Crystal	Symmetry	Case	Method	Result	measured
Hf3Nb2Ga3H	P63/mcm	-	a learned potential, at 300 K with vibrations, on a structure that the potential relaxed and DFT didn't	MLIP atomic volume at room temperature with phonon contributions 16.47 A^3/atom	-
Y2Cl3	C2/m	-	r²SCAN, of the electrons alone	refractive index anisotropy (Δn) 0.645; index of refraction 2.576	-
Mg5Pd8Pt11	P4/mmm	-	DFT-r2SCAN	width of the spectral range with hyperbolic behavior 0.00 eV; CIELAB chroma C*ab 4; L* colour parameter 84; CIELAB a* 2; CIE b* 3; plasma energy (minimum over polarisation directions) 2.44 eV	-
PtSc2N2	I4/mmm	-	phonons alone in r²SCAN, at 300 K	electron mean free path λ at room temperature (r2SCAN) 45.2 nm	-
zinc-blende ZnPo	-	-	Boltzmann equation in r²SCAN+rVV10	direction-averaged lattice thermal conductivity κL at room temperature from dispersion-corrected r2SCAN 10.64 W/mK	-
GaTeI	P21/c	-	rev-vdW-DF2	total magnetic moment per atom 0.0 μB/atom	-
NaAgBi	P63/mmc	-	DFT-r2SCAN	ρ 7.75 g/cm3; formation energy ΔEcp relative to the most competing phases 85 meV atom⁻¹; cohesive energy 2.25 eV/atom; DOS at the Fermi level 0.35 per eV per atom	-
LaOI	P4/nmm	-	r²SCAN+rVV10	lowest Γ-point optical vibrational wavenumber 64 cm-1; highest Γ-point phonon frequency including LO–TO splitting 523 cm-1	-
CdInPSe4	I-4	-	r²SCAN+rVV10	ρ 5.16 g/cm3; cohesive energy 2.95 eV/atom	-
AgRh(CO3)2	P-31c	-	the Bethe-Salpeter equation (on r²SCAN's bands)	BSE binding energy of the lowest singlet exciton 1.311 eV; energy of the first bright exciton relative to the lowest singlet exciton 790 meV; offset above S1 of the lowest singlet exciton that is not optically dark 790 meV; total oscillator strength f_tot of the first bright exciton 0.50 per nm³; polarization-maximized oscillator strength of the lowest bright excitonic transition 0.8 per nm³; singlet–triplet exchange splitting of the lowest exciton 480.2 meV	-
UScB4	P6/mmm	-	DFT-r2SCAN	V/N 11 A^3/atom	-
CaPbSn	Cmcm	-	DFT-r2SCAN	ρ 6.95 g/cm3; formation energy ΔEcp relative to the most competing phases 77 meV atom⁻¹; cohesive energy 3.17 eV/atom; DOS at the Fermi level 0.50 per eV per atom	-
NaAg3O2	Ibam	-	DFT-HSE06	calculated energy gap 1.8 eV	-
Ca4LaO(BO3)3	Cm	-	DFT-r2SCAN	formation energy from the elements -3.2 eV/atom	-
LaRu2Si2	I4/mmm	-	DFT-r2SCAN	formation energy from the elements -0.9 eV/atom	-
Li3Ca2MgAs3	R3m	-	at 0 K, r²SCAN+rVV10	largest clamped electro-optic coefficient 3.49 pm/V; constant-strain EO figure of merit n³r in the most favorable direction 81.4 pm/V; maximum clamped n³r/ε (ε along the applied field) 3.70 pm/V	-
A15 V3Co	-	-	DFT-r2SCAN	total magnetic moment per atom 0.0 μB/atom	-
Li2PtP	R3m	-	phonons alone in PBEsol, at 300 K	300 K mean free path of conduction electrons 6.5 nm	-
Li6PbSi	R-3m	-	DFT-r2SCAN	maximum phonon frequency ω_max at the Gamma point (no NAC) 390 cm-1; wavenumber of the softest optical phonon 101 cm-1; rms vibrational wavenumber 276 cm-1	-
ZrTiTe4	P-3m1	-	r²SCAN+D4	total magnetic moment per atom 0.0 μB/atom	-
LiMg2HgCd2	Pmma	-	DFT-PBEsol	V/N 20 A^3/atom	-
MgCN2	R3m	-	DFT-r2SCAN	low-frequency dielectric constant 7	-
K5Li4Au	P-3m1	-	DFT-r2SCAN	solar absorptance αs (flat surface) 18 %; −ε′/ε″ (555 nm) 2.65; optical reflectivity at a wavelength of 555 nm 75 %; visible light transmission (VLT) at 10 nm film thickness 78 %; variation of reflectance R with polarisation at 555 nm 39 points	-
ZrCl3	P63/mcm	wavelength: 633, thickness: 10	DFT-PBE	plasma energy (minimum over polarisation directions) 0.18 eV; energy width ΔE of the transparent range above the lowest plasmon resonance 2.42 eV; optical reflectivity at a wavelength of 633 nm 32 %; −ε′/ε″ (633 nm) 0.00; L* colour parameter 45; CIELAB a* 29	-
Bi2Se3	C2/m	-	r²SCAN+rVV10	ρ 7.05 g/cm3; cohesive energy 3.06 eV/atom	Bi2Se3 (R-3m): cohesive energy 2.62 eV per atom (heats of formation); Bi2Se3 (hexagonal, R-3m): density 7.5 g/cm³ (298 K)
BaGa2O4	Cm	-	DFT-HSE06	calculated smallest valence-to-conduction band separation at the same k-point 4.96 eV; ρ 4.78 g/cm3; formation energy ΔEcp relative to the most competing phases 80 meV atom⁻¹	-
CaBeB	Pmma	-	r²SCAN+rVV10	total magnetic moment per atom 0.0 μB/atom	-
RbNbOCl4	C2	-	r²SCAN+rVV10	maximum electromechanical coupling coefficient k_t² 31.8 %; maximum longitudinal piezoelectric strain coefficient 23.3 pC/N; maximum longitudinal piezoelectric constant e33 1.11 C m⁻²; maximum effective transverse piezoelectric coefficient e31,f 0.38 C m⁻²; maximum longitudinal piezoelectric voltage coefficient 319.4 mV m/N; maximum piezoelectric energy-harvesting FOM (e31,f)²/(ε_0ε_r) 2.3 GPa	-
La3O4Br	R-3m	-	DFT-r2SCAN	optical permittivity ε_opt 4.09; lowest Γ-point optical vibrational wavenumber 73 cm-1; highest Γ-point phonon frequency including LO–TO splitting 597 cm-1; mean polar phonon frequency 148 cm-1	-
Ti4Tc	I4/m	-	DFT-r2SCAN	bulk modulus 136 GPa; shear modulus 58 GPa; Young modulus 152 GPa	-
antiperovskite Sr3SbN	Pm-3m	-	DFT-HSE06	formation energy from the elements -1.0 eV/atom	-
Ra3Au2	C2/m	-	DFT-r2SCAN	ρ 8.11 g/cm3; formation energy ΔEcp relative to the most competing phases 27 meV atom⁻¹; cohesive energy 2.82 eV/atom; DOS at the Fermi level 0.73 per eV per atom	-